| Crystal | Case | Functional | Remark | Result |
|---|---|---|---|---|
| bare Ru(0001) | band of the C-H stretch of CH3 bonded to N (the highest in wavenumber of 5 such; one mode per cell) at the reacting site after the step Hf(NMe2)4 → Hf(NMe2)3* + NMe2*, 1.0 nm² cell | r²SCAN+rVV10 | not checked against measurements; the product may have lower forms | absolute IR intensity A per cell (E-field perpendicular to the surface) 1.3 km/mol |
| hydroxylated α-cristobalite SiO2(101) (single silanols, 4.9 OH/nm²) | band of the O-H stretch of weakly hydrogen-bonded OH bonded to Hf and Si (one mode per cell) at the reacting site after the step O-HfCl3* + MeOH → O-HfCl2(OMe)* + HCl (earlier: HfCl4 binds at O-H and loses Cl as HCl), computational cell 1.6 nm² in area | PBEsol | not checked against measurements; the product may have lower forms | absolute IR intensity A per cell (E-field perpendicular to the surface) 2.9 km/mol |
| β-Si3N4(0001) with 6.0 OH and 6.0 NH per nm² | band of the rock of CH3 bonded to N (mixed with the antisymmetric deformation of CH3 bonded to N; the highest in wavenumber of 3 such; 3 modes per cell) at the reacting site after the step O-H* + Hf(NMe2)4 → O-Hf(NMe2)3* + HNMe2, 1.5 nm² cell | r²SCAN+rVV10 | not checked against measurements; the product may have lower forms | absolute IR intensity A per cell (E-field perpendicular to the surface) 12 km/mol |
| cubic (zinc-blende) ZnS(110) with H2S adsorbed two-thirds molecularly and one-third dissociatively as SH and H, at one molecule per surface Zn site | band of the rock of SH2 bonded to Zn (mixed with the wag of SH2 bonded to Zn; the higher in wavenumber of 2 such; one mode per cell) at the reacting site after the step S-H* + HfCl4 → S-HfCl3* + HCl, computational cell 1.2 nm² in area | PBEsol | not checked against measurements; the product may have lower forms; rough, from few k-points | IR intensity per cell summed over both in-plane directions 8.5 km/mol |
| amorphous InGaZnO4 surface with 6.9 OH groups per nm² | band of the bend of OH bonded to Ga (the higher in wavenumber of 2 such; one mode per cell) at the reacting site before the step O-H* + TiCl4 → O-TiCl3* + HCl, computational cell 1.2 nm² in area | r²SCAN+rVV10 | not checked against measurements; one small patch, and a learned potential made the glass | absolute IR intensity A per cell (E-field perpendicular to the surface) 19 km/mol |
| uncovered (110) face of molybdenum | band of the antisymmetric N-H stretch of NH2 bonded to two Mo (one mode per cell) at the reacting site after the step NH3 → NH2* + H* (NH3 dissociates at a bond to H), computational cell 1.1 nm² in area | r²SCAN+rVV10 | not checked against measurements; the product may have lower forms | absolute IR intensity A per cell (E-field perpendicular to the surface) 0.1 km/mol |
| otherwise H-terminated Si(110) | band of the bend of GeH bonded to Si (one mode per cell) at the reacting site after the step GeH3* → GeH* + H2(g) (at two bonded surface atoms (Si-GeH3 and Si-H)), computational cell 1.3 nm² in area | r²SCAN+rVV10 | not checked against measurements; the product may have lower forms | absolute IR intensity A per cell (E-field perpendicular to the surface) 1.3 km/mol |
| NH2/H-terminated AlN(10-10) (one NH2 on each surface Al, one H on each surface N) | band of the scissor of NH2 bonded to Al (the higher in wavenumber of 2 such; 2 modes per cell) at the reacting site after the step N-H* + N-Hf(NH2)3* → (N)2Hf(NH2)2* + NH3 (earlier: HfCl4 binds at N-H and loses Cl as HCl, then NH3 replaces the grafted group's Cl with NH2, releasing HCl (three times)), computational cell 0.9 nm² in area | PBEsol | not checked against measurements; the product may have lower forms | absolute IR intensity A per cell (E-field perpendicular to the surface) 15 km/mol |
| uncovered (111) face of rhodium | band of the rock of CH3 bonded to N (the 2nd highest in wavenumber of 3 such; one mode per cell) at the reacting site before the step NMe2* + H* → HNMe2 (earlier: HNMe2 dissociates at a bond to H), computational cell 1.0 nm² in area | PBEsol | not checked against measurements | absolute IR intensity A per cell (E-field perpendicular to the surface) 0.0 km/mol |
| hydroxylated (-111)-oriented monoclinic HfO2 surface with 2.3 × 10¹⁴ terminal and 2.3 × 10¹⁴ bridging OH per cm² | band of the Hf-O stretch of O bonded to Hf and Mo (mixed with the antisymmetric Hf-O stretch of O bonded to three Hf and Mo; Mo-O stretch of O bonded to three Hf and Mo; one mode per cell) at the reacting site after the step O-H* + MoO2Cl2 → O-MoO2Cl* + HCl, computational cell 1.3 nm² in area | r²SCAN+rVV10 | not checked against measurements; the product may have lower forms | absolute IR intensity A per cell (E-field perpendicular to the surface) 15 km/mol |
| uncovered (111) face of iridium | band of the C-C stretch of CH2 bonded to C and Ir (one mode per cell) at the reacting site after the step Ru(EtCp)2 → C14H17Ru* + H* (Ru(EtCp)2 dissociates at a C-H bond of an ethyl's CH3), computational cell 1.0 nm² in area | r²SCAN+rVV10 | not checked against measurements; the product may have lower forms | absolute IR intensity A per cell (E-field perpendicular to the surface) 0.3 km/mol |
| 4H-SiC(0001), with one OH on each top Si atom | band of the bend of OH bonded to Si (the 2nd highest in wavenumber of 4 such; one mode per cell) at the reacting site after the step O-H* + Hf(NMe2)4 → O-Hf(NMe2)3* + HNMe2, 1.0 nm² cell | rev-vdW-DF2 | not checked against measurements; an idealized termination; the product may have lower forms | absolute IR intensity A per cell (E-field perpendicular to the surface) 33 km/mol |
| hydroxylated m-ZrO2(-111) surface at a bridging OH coverage of 4.5 nm⁻² | band of the bend of OH bonded to Hf and two Zr (the lower in wavenumber of 2 such; one mode per cell) at the reacting site before the step O-H* + O-HfCl3* → (O)2HfCl2* + HCl (earlier: HfCl4 binds at O-H and loses Cl as HCl), computational cell 1.3 nm² in area | PBEsol | not checked against measurements; rough, from few k-points | IR intensity per cell summed over both in-plane directions 190 km/mol |
| hydroxylated α-Al2O3(0001), with 15.3 bridging OH per nm² | band of the bend of OH bonded to two Al (the higher in wavenumber of 2 such; 2 modes per cell) at the reacting site after the step O-H* + HfBr4 → O-HfBr3* + HBr, 1.4 nm² cell | PBEsol | not checked against measurements; the product may have lower forms | absolute IR intensity A per cell (E-field perpendicular to the surface) 40 km/mol |
| uncovered (111) face of aluminum | band of the rock of CH3 bonded to N (the highest in wavenumber of 3 such; one mode per cell) at the reacting site before the step SiMe3* → SiMe2* + Me* (earlier: SiMe3(NMe2) dissociates at its bond to NMe2), computational cell 1.1 nm² in area | r²SCAN+rVV10 | not checked against measurements | absolute IR intensity A per cell (E-field perpendicular to the surface) 1.5 km/mol |